First-principles data

| Crystal | Space group | Theory | Result |
|---|---|---|---|
| ZrCu4In | F-43m, cubic | DFT-r2SCAN | bulk modulus K 140 GPa |
| SrPd2Si2 | Fddd, orthorhombic | DFT-r2SCAN | unscreened Drude plasma frequency ħω_p 3.76 eV; lowest principal unscreened plasma frequency 3.59 eV; lowest bulk plasmon energy 13.12 eV; quasi-static Q_LSPR (−ε1/ε2) at 633 nm 0.84; fraction of incident sunlight absorbed by an opaque specimen 39 %; visible transmittance T_vis at a film thickness of 10 nm 50 % |
| TlBaSrYCu2O7 | Pm, monoclinic | r2SCAN shifted to the HSE06 gap | nc(589 nm) 2.31; na(589 nm) 2.59; refractive index along the b axis at 589 nm 2.60 |
| ScRu3B4 | Cmcm, orthorhombic | DFT-r2SCAN | absorption cross section per particle volume (C_abs/V) for a small sphere immersed in water, 400 to 700 nm 8.1 μm²/μm³; absorption cross section per particle volume (C_abs/V) for a small sphere immersed in water, 700 to 1350 nm 2.1 μm²/μm³ |
| BaAg4Sb2 | P42/mnm, tetragonal | DFT-r2SCAN | N(EF) 0.22 per eV per atom |
| Er2CuGe6 | Amm2, orthorhombic | DFT-r2SCAN | calculated density 8.09 g/cm³ |
| SrInAl | Ima2, orthorhombic | DFT-r2SCAN | E_f -0.44 eV/atom |
| C12H9F6N4P | P21, monoclinic | r2SCAN+rVV10 | me*[010] 2.9 m_e; electron m* at 4° relative to the c axis 5.1 m_e; effective electron mass at 4° to the a* axis 10 m_e |
| Cr2TiO5 | Cmcm, orthorhombic | r2SCAN+U shifted to the HSE06 gap | direct absorption edge (α = 1 μm⁻¹) 3.30 eV; computed energy difference ΔE (absorption onset minus band gap) 0.30 eV; direct absorption edge (α = 10 μm⁻¹) 3.77 eV; α_direct at λ = 589 nm 0.00 per μm; limiting efficiency of a 0.5-micrometre-thick solar cell based on the direct absorption spectrum 2.0 % |
| NiP3O9 | Pbcm | r2SCAN+U shifted to the HSE06 gap | na(589 nm) 2.01; refractive index along the b axis at 589 nm 1.82; nc(589 nm) 1.67 |
| HfZrRh2Sb2 | R3m | DFT-r2SCAN | E_f -1.10 eV/atom |
| Ag2As2O7 | C2/c, monoclinic | r2SCAN shifted to the HSE06 gap | index of refraction at 589 nm approximately perpendicular to the bc-plane 1.83; refractive index at 589 nm at 3° to the c axis 4.05; refractive index along the b axis at 589 nm 5.22 |
| SrPd2AsP | I4/mmm, tetragonal | DFT-r2SCAN | bulk modulus K 96 GPa |
| Sr2Fe3O3Se2 | Pbam | DFT-r2SCAN | C44 55.0 GPa; C55 67.8 GPa; C66 36.9 GPa |
| orthorhombic europium manganite | - | r2SCAN+U | bare plasma frequency ωpl 1.63 eV; rms band velocity at the Fermi level 1.01 ×10⁵ m/s; figure of merit ρ0λ 27.1 ×10⁻¹⁶ Ω m²; plasma frequency along the direction where it is lowest 1.54 eV; largest intraband plasma frequency 1.69 eV; ρ0λ along the best axis 26.6 ×10⁻¹⁶ Ω m² |
| CaMg2Al6O12 | P-6, hexagonal | DFT-HSE06 | computed minimum direct band gap 5.15 eV; computed SOC-corrected band gap 5.12 eV |
| AgInTiTe3 | P21/m, monoclinic | DFT-HSE06 | computed minimum direct band gap 0.26 eV; computed SOC-corrected band gap 0.19 eV; computed smallest direct gap including spin–orbit coupling (SOC) 0.30 eV |
| Fe7Ge | I4/mmm, tetragonal | DFT-r2SCAN | spectral width of the hyperbolic regime 0.00 eV; interband ε2 averaged over 800–2500 nm 41 |
| C6H13O3PSe | Cc | r2SCAN+rVV10 | number of electrons in occupied 2p states per O atom 4.6; O 2p-band center vs. VBM (occupied states) -3.75 eV; number of electrons in occupied 4p states per Se atom 4.2; Se 4p-band center vs. VBM (occupied states) -1.65 eV |
| SrRuPdAs2 | I-4m2, tetragonal | DFT-r2SCAN | number of electrons in occupied 4d states per Ru atom 7.4; band center ε_4d − EF of occupied Ru states -2.79 eV; number of electrons in occupied 4d states per Pd atom 9.1; band center ε_4d − EF of occupied Pd states -4.29 eV; number of electrons in occupied 4s states per As atom 1.7; band center ε_4s − EF of occupied As states -11.95 eV |
| Zr2Zn16In | R3m, rhombohedral | DFT-r2SCAN | interband ε2 averaged over 800–2500 nm 35 |
| Cs2NpO2S2 | C2/m, monoclinic | r2SCAN+rVV10 | me*[010] 1.5 m_e; electron effective mass along [001] 39 m_e |
| Sr2CaPt4Sb3 | P-4m2, tetragonal | DFT-r2SCAN | Sr 4d PDOS at EF (states/eV/Sr atom) 0.39; Ca 3d PDOS at EF (states/eV/Ca atom) 0.23; Pt 5d PDOS at EF (states/eV/Pt atom) 0.32; Sb 5s PDOS at EF (states/eV/Sb atom) 0.049; Sb 5p PDOS at EF (states/eV/Sb atom) 0.44 |
| La2IrAuC | P4/mmm, tetragonal | DFT-r2SCAN | lightness in the CIE L*a*b* color space 74; color coordinate a* 2; b* 2; CIELAB chroma C* 3 |
| Mn3Ni | Fm-3m, cubic | DFT-r2SCAN | imaginary dielectric function ε2 (interband only) at 0.5 eV 57; imaginary dielectric function ε2 (interband only) at 0.75 eV 43; imaginary dielectric function ε2 (interband only) at 1 eV 19; imaginary dielectric function ε2 (interband only) at 1.25 eV 8.5; imaginary dielectric function ε2 (interband only) at 1.5 eV 7.5; imaginary dielectric function ε2 (interband only) at 2 eV 13 |
| C16H22F4I2N2 | P-1, triclinic | r2SCAN+rVV10 | number of electrons in occupied 2p states per C atom 2.8; C 2p-band center vs. VBM (occupied states) -5.06 eV; number of electrons in occupied 1s states per H atom 0.7; H 1s-band center vs. VBM (occupied states) -5.22 eV; number of electrons in occupied 2p states per N atom 3.8; N 2p-band center vs. VBM (occupied states) -4.32 eV |
| CuSn2SeS3 | R-3m, rhombohedral | DFT-r2SCAN | EFG Vzz (Cu) 2.57 ×10²¹ V/m²; asymmetry parameter η of the Cu EFG tensor 0.00; magnitude of CQ(Cu) 13.7 MHz; position of the highest-frequency peak in the copper NQR spectrum 6.84 MHz; EFG Vzz (Se) 3.52 ×10²¹ V/m²; asymmetry parameter η of the Se EFG tensor 0.00 |
| Cs4Rb3KH8 | R-3m | DFT-HSE06 | computed VBM–CBM gap 3.33 eV |
| Mn4Fe3Al | Immm, orthorhombic | DFT-r2SCAN | C11 125 GPa; C12 85.4 GPa; C13 107 GPa; C22 208 GPa; C23 41.5 GPa; C33 222 GPa |
| NaLi2RuH5 | Immm, orthorhombic | DFT-r2SCAN | E_f -0.39 eV/atom |
| FeRh6B3 | Cm, monoclinic | DFT-r2SCAN | product of resistivity and electron mean free path along the least favourable axis 26.0 ×10⁻¹⁶ Ω m²; spin polarization P of the electric current 24 % |
| Rb3InBr4 | I4/mmm, tetragonal | r2SCAN+rVV10 | electron band mass 0.61 m_e |